Simulation summary

When MnPd6In intermetallic in No. 123 is calculated with DFT (r2SCAN), the length of lattice vector a is 3.949 Å and the unit cell dimension c is 7.895 Å.
When the Bi_Te defect (site 7 of 8) in ordered HgS0.1Se0.1Te0.8 in No. 1 (substitution level 1/16) is calculated with DFT (r2SCAN), the length of lattice vector a is 4.564 Å, the b lattice parameter is 7.925 Å, the unit cell dimension c is 18.97 Å, the mean distance between the dopant and its 4 nearest neighbours is 2.828 Å and the lattice volume change on a per-atom basis is 0.221 %.